Calculated properties

HfO<sub>2</sub> (Pca2<sub>1</sub>), nearest-neighbor C<sub>O</sub>–F<sub>O</sub> pair, charge +2, spin 1/2, on the O site with 3 Hf at a mean 2.10 Å and the O site with 3 Hf at a mean 2.10 Å, about C1 symmetry, nucleus: Hf with 6 O at 2.09 to 2.30 Å and 1 C at 2.23 Å, 2.23 Å from the atom with the most spin
functional: hybrid DFT (HSE06)
remark: the electron may be partly the host's own
net spin on the atom (in its Voronoi cell): 0.043 electrons
net s spin on the atom (in its PAW sphere): 0.001 electrons
net p spin on the atom (in its PAW sphere): 0.003 electrons
net d spin on the atom (in its PAW sphere): 0.032 electrons